When substitutional Al on the C site (Al_C) (site 1 of 3) in Ge2Si3C3 (Pm, #6) (1 out of 12) is calculated with HSE06, the ΔE_sub is 1.1 eV.

When the (100) Mg4NiO5 surface (C2/m, #12) (17.1 Å thick film) is calculated with HISS, the ionization energy is 4.5 eV.

When I substituting for Te in LuAgTe2 (P-3m1) (1 in 18) is calculated with PBEsol, the ΔE_sub is 0.1 eV.

When Br substituting for Se (site 2 of 4) in In5Ga3Se4S4 (P1) (1 in 8) is calculated with SevenNet-0 (machine-learned potential) (remark: doubtful: it includes the strain energy of another functional's geometry), the ΔE_sub is 0.0 eV.

When a thin (100)-oriented layer of ScNiC2 (approximately 8 Å thick, with Fe on the outermost Ni sites) is calculated with HISS, the calculated VBM–CBM gap is 0.0 eV.

We ran rSCAN on MnCoSi2 (P4/mmm, #123) and found that its mean density of states in a window of roughly ±0.4 eV centred on E_F is 0.278 states/eV per atom.

We ran HSE06 on a neutral Al vacancy in Al2BiSbO8 (Cmmm) (24-atom cell) and found that its calculated max. energy gap near E_F is 0.820 eV, its calculated ε(lowest unoccupied) − ε(highest occupied) is 0.421 eV, its total spin magnetic moment of the cell is 3 μ_B and its highest spin magnetic moment among all atomic sites is 0.690 μ_B.

We ran HISS on a neutral Ca vacancy (site 1 of 2) in Ca3CrN3 (Cmcm) (28-atom cell) and found that its total spin magnetic moment of the cell is 2 μ_B.

When a thin (10-10)-oriented layer of Rb2NaRhBr6 (thickness t ≈ 13 Å (ordered-cell indices), Tl substitution at the outermost Rb sites) is calculated with HSE06, the calculated VBM–CBM gap is 2.9 eV.

We ran BEEF-vdW on Sn4BiP2 (C2/m, #12) and found that its mean density of states in a window of roughly ±0.4 eV centred on E_F is 0.419 states/eV per atom.

When the (110) surface of ZrTi2C3 (I4/mmm) (4.4 Å film) is calculated with HSE06, the calculated VBM–CBM gap is 0.0 eV.

We ran MACE-MPA-0 (machine-learned potential) on Cu2Pt3Ag4 (Imm2) and found that its formation energy per atom is 0.0 eV/atom.

We ran HSE06 on the (100) YMoO3 surface (Pnma, #62) (11.8 Å thick film) (remark: not the ground state) and found that its highest spin magnetic moment among all atomic sites is 1.906 μ_B.

When VNi2Ga (P63/mmc, #194) is calculated with LDA, the mean density of states in a window of roughly ±0.4 eV centred on E_F is 0.803 states/eV per atom.

We ran HSE06 on the (100) LaNi2BiAs surface (P4/nmm, #129) (8.8 Å thick film) (remark: doubtful: it includes the strain energy of another functional's geometry) and found that its surface energy γ is 0.8 J/m2.

When Ag12InSn2 (I4/m, #87) is calculated with PET-OMat-S (machine-learned potential), the mean atomic volume is 19 Å³ per atom.